DFT results

* CsTlO2 [R-3m, rhombohedral], (11-20) surface plane, 7.1 Å thick film: PBEsol electron affinity 2.73 eV
* LiMgCl2Br [P21/m], (100) surface, 12.5 Å film: r2SCAN electron affinity 2.02 eV
* MgH2OCl2 [Pnma, orthorhombic], (100) surface plane, 13.2 Å thick film: TPSS electron affinity 2.08 eV
* Mg2HfO4 [C2/m, monoclinic], (100) surface plane, 15.8 Å thick film: r²SCAN+rVV10 electron affinity 2.12 eV